Within a mean-field microkinetic model on optB88-vdW//rev-vdW-DF2 (worse than guessing on published processes), a thermal ALD process for TiSi2 with a TiI4 dose, then a Si3H8 dose, on Si/Ti-terminated C54-TiSi2(131) (cell axes a < b < c) (doses: 10 Pa for 2 s then 100 Pa for 10 s, with 5 s purges) (remark: this model missed its lab check; some by-products' volatility is assumed; no growth of TiSi2; that may be false, as this functional puts deposition too far uphill) is found to have a net Si growth per cycle at 100 °C of 0.00 atoms/nm², a net Ti growth per cycle at 100 °C of 0.00 atoms/nm², a net Si growth per cycle at 200 °C of 0.00 atoms/nm², a net Ti growth per cycle at 200 °C of 0.00 atoms/nm², a net Si growth per cycle at 300 °C of 0.18 atoms/nm² and a net Ti growth per cycle at 300 °C of 0.092 atoms/nm².